Compound  Symmetry  Case  Method  Remark  Result
Si₂=S• centre in place of the Si₂=N• dangling bond near the interface of Si2N2O on Si(001)  -  at a depth of 3.2 Å in amorphous Si2N2O from interface 2  HISS  one site in one model; not checked against measurements  passivation reaction energy (negative if exothermic) exchanging atoms with orthorhombic S8 and N2 molecules (Fermi level at mid-gap of Si) -1.14 eV
Al(CH3)2Cl + H2O2 → Al(CH3)(OOH)Cl + CH4 (gas-phase protonolysis)  -  -  ωB97M-V//ωB97X-D3(BJ)  -  enthalpy change of the reaction at 298 K -149.5 kJ/mol; ΔG_rxn (100 °C, 1 bar) -136.2 kJ/mol; ΔG_rxn (200 °C, 1 bar) -132.9 kJ/mol; ΔG_rxn (300 °C, 1 bar) -129.6 kJ/mol; ΔG_rxn (400 °C, 1 bar) -126.2 kJ/mol
all-amorphous HfO2-on-InGa3Zn2O8 stack  -  Hf atom (bonded to 8 O at 2.00 to 2.60 Å; 3.4 Å from the defect's centre; 3.0 Å into the amorphous HfO2 from the interface) at an O vacancy with added N (charge +5; 0.3 Å into the amorphous HfO2 from the interface) in a stack  PBEsol ΔSCF on HSE06 geometries  atoms' shifts narrowly missed their lab check; one small model of the interface; includes a wider rearrangement of the stack; atoms move off their sites; the frozen core made Hf's shifts 21% too large in test molecules  Hf 4f core-electron binding energy shift (ΔCEBE), zeroed at the interior average of the amorphous HfO2 film without the defect 0.64 eV; ΔE_init(Hf 4f) relative to the mean binding energy inside defect-free a-HfO2 0.71 eV; final-state contribution to the Hf 4f core-level shift relative to the mean line inside defect-free amorphous HfO2 -0.07 eV
ordered Ga0.125Al0.875N  Cm  Ag_{Al}, chemically ordered alloy, 2a site, 4 N neighbors, mean bond length 1.90 Å  r²SCAN with HSE06 band edges  a further charge may be stable  highest stable defect charge state 1 e; lowest stable charge state -2 e
C_i near the interface of nitrided SiO2 with polar-face 4H-SiC  -  0.6 Å into the amorphous SiO2 from interface 2, the C face, (000-1), of 4H-SiC against nitrided SiO2, bonded to 1 C + 1 O at charge +2, bonded to 1 C + 1 O + 1 Si at charge -2  hybrid DFT (HSE06)  one site in one model; includes a wider rearrangement of the stack; the defect moves or rebonds away from this site; this method missed its lab check  U_eff = E(q+1) + E(q−1) − 2E(q) at q = 0 3.20 eV; U_eff = E(q+1) + E(q−1) − 2E(q) at q = -1 1.07 eV
second transition state in the aqueous cleavage of the Si-H bond of SiH(NH2)2-H (a cluster model of hydrogen-rich nitride or polysilazane) by water  -  3 further explicit waters, in pure water, associative path; at this point: 2 H transfers  B3LYP-D4/C-PCM  -  Si–H_LG distance (LG: leaving group) 1.483 Å; imag. freq. (abs. value) 414 cm^-1
zinc-blende GaP  -  K_{i}, optimal growth conditions for doping, K at -0.59 eV on a chemical-potential scale where the pure element is 0  r²SCAN with HSE06 band edges  a lower state may be missing; not checked against measurements  energy of formation for net charge +1 with the electron chemical potential at the VBM 3.12 eV; defect formation enthalpy with the Fermi energy at midgap 4.25 eV
F-Si(100)(2×1) with one Si-F bond on each dimer atom  -  one impact of a neutral 5 eV F atom, normal incidence at 0 K, aimed 0.1 Å off the highest Si, the path missing an F 1.5 Å above the top by 0.59 Å and a top-level Si by 0.10 Å, z measured downward from the host's highest atom, negative above it  r²SCAN molecular dynamics  the total energy wasn't well conserved; one trajectory, not a mean  potential energy change at 80.2 fs -0.79 eV; potential energy change at 101.6 fs 0.09 eV; potential energy change at 169.9 fs 2.02 eV; potential energy change at 264 fs -0.62 eV; potential energy change at 276.6 fs 0.23 eV; potential energy change at 349.1 fs -0.98 eV